Computed values

r2SCAN meta-GGA run on CuY3O5 (space group P2_1/m) finished: mass per unit volume = 4.99 g cm⁻³, energy relative to the most stable decomposition products = 89 meV atom⁻¹, cohesive energy per atom = 6.61 eV/atom